Calculated properties

r2SCAN gives tetragonal Mg3ZnO4 (magnesium zinc oxide) (P4/mmm) (under uniaxial strain of -1.5% in the [100] direction) an E_strained − E_unstrained of 2.122 meV per atom and a σ (uniaxial, tension positive) of -4.703 GPa.
PET-OMat-S (machine-learned potential) gives cubic ZnO (zinc oxide) (F-43m) (strained +2.25% in shear between [001] and [110]) an E_strained − E_unstrained of 1.287 meV per atom and a τ_shear of 1.458 GPa.
r2SCAN predicts that stannite copper zinc germanium selenide (I-42m) ((001)-plane biaxial strain: +1%) has an E_strained − E_unstrained of 1.083 meV per atom and an average of the two in-plane principal stresses (tension taken as positive) of 0.790 GPa.
r2SCAN predicts that orthorhombic AlBNP (Pmm2) ((010)-plane biaxial strain: -3%) (remark: doubtful) has an E_strained − E_unstrained of 14.62 meV per atom.
HSE12 gives rock salt cadmium selenide ((001)-plane biaxial strain: -1%) an E_strained − E_unstrained of 1.966 meV per atom and an average of the two in-plane principal stresses (tension taken as positive) of -1.412 GPa.
r2SCAN predicts that tetragonal Hf3Fe2Ni intermetallic (P4/mmm) (under uniaxial strain of +3% in the [100] direction) (remark: doubtful) has an E_strained − E_unstrained of 9.975 meV per atom.
rev-vdW-DF2 predicts that galena (lead sulfide) (Fm-3m) (strained +1.5% in shear between [110] and [001]) has an E_strained − E_unstrained of 0.387 meV per atom and a τ_shear of 0.303 GPa.
PET-MAD-S 1.6 (machine-learned potential) predicts that tetragonal Al2SiS (I-42d) (under uniaxial strain of -1% in the [100] direction) has an E_strained − E_unstrained of 0.402 meV per atom and a σ (uniaxial, tension positive) of -0.563 GPa.
r2SCAN gives rhombohedral Sc3AlN4 (scandium aluminum nitride) (R-3m) ((0001)-plane biaxial strain: +2%) an E_strained − E_unstrained of 13.21 meV per atom and an average of the two in-plane principal stresses (tension taken as positive) of 9.955 GPa.
optPBE-vdW gives monoclinic Cu2Sc2STe3 (C2) ((100)-plane biaxial strain: +1.5%) an E_strained − E_unstrained of 2.529 meV per atom and an average of the two in-plane principal stresses (tension taken as positive) of 1.167 GPa.
rigid-ion Morse (force field) gives anatase (titanium dioxide) (strained +3% in shear between [100] and [001]) an E_strained − E_unstrained of 2.388 meV per atom and a τ_shear of 2.211 GPa.
CHGNet 0.3.0+D3(BJ) (machine-learned potential) gives SC16 gallium arsenide ((111)-plane biaxial strain: +0.75%) an E_strained − E_unstrained of 0.478 meV per atom and an average of the two in-plane principal stresses (tension taken as positive) of 0.467 GPa.
PET-MAD-S 1.6+D3(BJ) (machine-learned potential) gives cubic InN (indium nitride) (F-43m) (under uniaxial strain of +1.2% in the [111] direction) an E_strained − E_unstrained of 1.364 meV per atom and a σ (uniaxial, tension positive) of 2.456 GPa.
LDA gives orthorhombic SnO (tin monoxide) (Pmn21) (biaxially strained by +2% in the (001) plane, cell otherwise fixed) (remark: doubtful: it relaxed to a cell whose proportions differ from the given one's by over 8%) an E_strained − E_unstrained of 3.131 meV per atom and an average of the two in-plane principal stresses (tension taken as positive) of 1.585 GPa.
PBEsol gives chalcopyrite CuBSe2 ((001)-plane biaxial strain: +1%) an E_strained − E_unstrained of 1.446 meV per atom and an average of the two in-plane principal stresses (tension taken as positive) of 1.380 GPa.
r2SCAN+D3(BJ) predicts that Cd4MgS4Se (R3m) (+2.4% biaxial strain in the (11-20) plane) has an E_strained − E_unstrained of 8.100 meV per atom and an average of the two in-plane principal stresses (tension taken as positive) of 2.173 GPa.